First-principles data

[rSCAN] TaGe2 (space group P4/nmm, #129): enthalpy of formation = -0.14 eV atom⁻¹
[CHGNet 0.3.0 (machine-learned potential)] SnGe4 (space group R3m, #160), at 1.5 gigapascals (remark: doubtful: it relaxed to a cell whose proportions differ from the given one's by over 8%; without LO-TO splitting): highest-frequency Γ mode without LO–TO splitting = 198 cm⁻¹
[PET-MAD-S 1.6+D3(BJ) (machine-learned potential)] CdMg3O4 (space group Imm2, #44): bulk modulus B_0 = 134 GPa
[r2SCAN] NbAl (space group P63/mmc): volume = 17.3 Å^3/atom